DFT results

KIBr in C2/m, no. 12 by r2SCAN+rVV10 → distance to the next valence band 0.24 eV
CsRb2BO3 in Pmmn by r²SCAN → distance to the next valence band 0.00 eV
MgRhF5 in C2/c by r²SCAN → distance to the next valence band 0.02 eV
Fr4AgBr3 in Cmmm, no. 65 by r2SCAN+rVV10 → distance to the next valence band 2.23 eV
Ag2InCl5 in Cm, no. 8 by r2SCAN+rVV10 → distance to the next valence band 0.78 eV
C14H12O10Pb2S2 in P21/c by r2SCAN+rVV10 → distance to the next valence band 0.00 eV
ordered Ba0.5Ca0.5Te2 in P4/nbm, no. 125 by r2SCAN+rVV10 → distance to the next valence band 0.36 eV
BaRhH3 in C2221 by r²SCAN → distance to the next valence band 0.00 eV
NaNbO2F2 in P21/c, no. 14 by r²SCAN → distance to the next valence band 0.00 eV
CuScSe2 in P3m1 by r²SCAN → distance to the next valence band 0.00 eV
C7H7N5 in P21/c by r2SCAN+rVV10 → distance to the next valence band 0.00 eV
SiBrCl in Cc by r2SCAN+rVV10 → distance to the next valence band 1.54 eV
CaSiTeO6 in P-31c by r²SCAN → distance to the next valence band 0.00 eV
Sr4Se3S in R-3m by r2SCAN+rVV10 → distance to the next valence band 0.00 eV
AgAl5Te8 in P-42m, no. 111 by r2SCAN+rVV10 → distance to the next valence band 0.00 eV
Bi2SeCl2 in C2/m, no. 12 by r2SCAN+rVV10 → distance to the next valence band 0.05 eV
BaPt(AsO4)2 in P-3, no. 147 by r²SCAN → distance to the next valence band 0.15 eV
BaGa2Se2S2 in Cccm, no. 66 by r2SCAN+rVV10 → distance to the next valence band 0.00 eV
BNH2Br2 in Cmc21 by r2SCAN+rVV10 → distance to the next valence band 0.48 eV
Hf2ON2 in P1, no. 1 by r²SCAN → distance to the next valence band 0.09 eV
HfOSe in P213, no. 198 by r²SCAN → distance to the next valence band 0.00 eV
C18H17NO4 in P21, no. 4 by r2SCAN+rVV10 → distance to the next valence band 0.00 eV
FrLiS in P4/nmm, no. 129 by r2SCAN+rVV10 → distance to the next valence band 0.00 eV
YIn(AsO4)2 in I-4m2, no. 119 by r²SCAN → distance to the next valence band 0.06 eV
ordered LiBr0.2Cl0.8 in C2/m, no. 12 by r²SCAN → distance to the next valence band 0.37 eV
Cd2SnAs4 in Pnma, no. 62 by r2SCAN+rVV10 → distance to the next valence band 0.11 eV
Ca2TeO5 in C2/c, no. 15 by r²SCAN → distance to the next valence band 0.00 eV
AgBS2 in C2/c, no. 15 by r2SCAN+rVV10 → distance to the next valence band 0.82 eV
LiAg2YBr6 in R-3 by r2SCAN+rVV10 → distance to the next valence band 0.00 eV
Li4ZnSeO6 in C2, no. 5 by r²SCAN → distance to the next valence band 0.05 eV
ferroelectric cesium dihydrogen arsenate by r²SCAN → distance to the next valence band 0.00 eV
Na3MgHP2O8 in P-1, no. 2 by r²SCAN → distance to the next valence band 0.01 eV